Simulation summary

## WMo2S3Se3 (Cm, no. 8)
rev-vdW-DF2 results
remark: doubtful: it includes the strain energy of another functional's geometry
enthalpy of formation: -0.82 eV atom⁻¹

## HfZrN2 (P4/mmm)
PET-OMAD-S (machine-learned potential) results
isotropic shear modulus μ (Hill approximation): 145.5 GPa
Hill-averaged Young's modulus: 366.8 GPa
C11: 436.9 GPa
C12: 225.9 GPa
C13: 101.5 GPa
C33: 564.0 GPa

## (0001)-oriented Te-I surface, 15.9 Å film
SevenNet-0+D3(BJ) (machine-learned potential) results
remark: doubtful
surface energy per unit area: 0.37 J/m2

## Zr2Sn2Se5S3, sheet
DFT (LDA) results
calculated energy gap: 0.00 eV

## (110)-oriented VAu4 surface (I4/m, no. 87), 4.6 Å film
DFT-PBEsol results
work function: 5.01 eV

## Sr2ZrSnO6 (I4/m, no. 87), N substituting for O (6-fold site), 8.33% N
DFT-PBEsol results
total spin magnetic moment of the cell: 1.001 Bohr magnetons
largest on-site spin moment: 0.485 Bohr magnetons

## In3AlN4 (P3m1), neutral In vacancy (site 3 of 3), 32-atom cell
DFT-PBEsol results
remark: doubtful: the moment doesn't fit the electron count, so bands are partly filled on this k-mesh
total spin magnetic moment of the cell: 2.816 Bohr magnetons
largest on-site spin moment: 0.463 Bohr magnetons

## (111)-oriented diamond-cubic Ge surface (Fd-3m, no. 227), 16.4 Å film, hydrogen-capped
DFT-PBEsol results
ionization energy: 4.35 eV

## ZnSe, (110)-cut slab, about 8 Å thick, with O for the outermost Se
hybrid DFT (HSE06) results
conduction band minimum below the vacuum level: 4.37 eV

## (010)-oriented Zn3S2Se surface (Imm2, no. 44), 11.6 Å film
optB88-vdW results
ionization energy: 5.96 eV

## (010)-oriented Nb3CN2 surface (Amm2, no. 38), 9.1 Å film
DFT (r2SCAN) results
N(E) within ~0.2 eV of E_F: 0.542 states/eV per atom

## (001)-oriented MoCr2Ge6 surface (C222, no. 21), 6.7 Å film
PBEsol0 results
remark: doubtful
work function: 4.22 eV

## Si3C2Ge (Pmm2, no. 25), In substituting for Si (site 2 of 4), 1 in 12
TPSS results
N(E) within ~0.4 eV of E_F: 0.113 states/eV per atom

## sinoite (Si2N2O), (010) surface, 5.5 Å film
DFT (r2SCAN) results
ionization energy: 6.57 eV

## (100)-oriented AuCuAl4 surface (I422, no. 97), 12.3 Å film
DFT-PBEsol results
mean nearest-neighbour (NN) spacing: 2.545 Å
separation of the film's two opposite outermost atomic planes: 10.58 Å
minimum interatomic distance: 2.486 Å

## wurtzite GaP (P63mc), (11-20) surface, 7.8 Å film
revPBE results
conduction band minimum below the vacuum level: 3.70 eV
experiment: GaP (cubic, F-43m): electron affinity = 4 eV

## TaSiAs (P4/nmm, no. 129), Al substituting for Si, 1 in 8
DFT-PBEsol results
unit cell dimension a: 3.488 Å
cell parameter along the c axis: 7.871 Å
average bond length at the dopant site (8 nearest neighbors): 2.583 Å
change in cell volume per atom: 0.717 %

## Pd2In2Bi (P3m1), Pb substituting for In (site 4 of 4), 25% Pb
PW91 results
N(E) within ~0.4 eV of E_F: 0.450 states/eV per atom

## KMgAs (P63mc), (11-20) surface, 6.7 Å film
DFT-PBEsol results
conduction band minimum below the vacuum level: 3.05 eV

## Sc4InAlBN7 (Cm)
SCAN results
remark: doubtful: it includes the strain energy of another functional's geometry
enthalpy of formation: -1.30 eV atom⁻¹

## (110)-oriented LuNbO4 surface (I41/amd, no. 141), 5.0 Å film
DFT-PBEsol results
ionization energy: 7.44 eV

## Zn3Pb (Pm-3m, no. 221)
DFT-PBEsol results
calculated energy gap: 0.00 eV

## AlS, Sn substituting for Al in a sheet, 1 in 18
DFT-PBEsol results
remark: doubtful
work function: 4.28 eV

## ScIn3O6 (Pc, no. 7)
DFT-PBE results
energy relative to the composition-weighted average of In2O3 and Sc2O3 in their Pbcn forms: 12.56 meV/atom